r²SCAN+rVV10 gives 2L-Nb₂Te₆I (remark: this method failed a lab check: work of separation) a work of separation of 0.309 J/m².
r²SCAN+rVV10 predicts that the fcc Pt(111)/cubic Ir(111) interface has a work of separation of 4.73 J/m², a shortest distance across of 2.74 Å and a contact potential of 0.135 eV.
r²SCAN+rVV10 predicts that the cubic SrCl₂(110)/tetragonal ZnCN₂(110) interface has a work of separation of 0.630 J/m², a shortest distance across of 2.33 Å and an interface dipole of -1.43 eV.
r²SCAN+rVV10 predicts that the fcc Au(111)/hexagonal Hf₅Si₃(0001) interface has a work of separation of 4.02 J/m², a shortest distance across of 2.47 Å and a contact potential of 2.09 eV.